Simulation summary

formula & space group & theory & result & experiment \\
\hline
gold(I) chloride & #216 & r²SCAN+rVV10 & density 7.50 g/cm³; energy above competing phases 432 meV/atom; cohesive energy 2.45 eV/atom; states at Fermi level 0.03 per eV per atom & AuCl (I41/amd): density 7.6 g/cm³, cohesive energy 526 kJ/mol (heats of formation) \\
vanadium monosulfide & #59 & r²SCAN & formation energy -1.21 eV per atom & VS (phase not stated): formation enthalpy -188 kJ/mol, or -0.974 eV/atom (298 K) \\